DFT results

* FeTiSn(PO4)3 [R3c]: r²SCAN+U formation enthalpy -2.45 eV/atom
* lutetium digermanate [C2/m]: DFT-r2SCAN E_b (hydrogenic donor) 60.9 meV, orbit radius of a donor electron in the hydrogenic model 10.3 Å, ε_static (point-charge screening) 11.8
* AgCdSb [F-43m]: DFT-r2SCAN modulus of elasticity in shear 12 GPa, E 34 GPa
* (100) MgSbO2Cl surface [P21/m]: r²SCAN+rVV10 CBM depth below vacuum (semi-local functional) 4.14 eV, semi-local DFT ionization potential (IP) 7.78 eV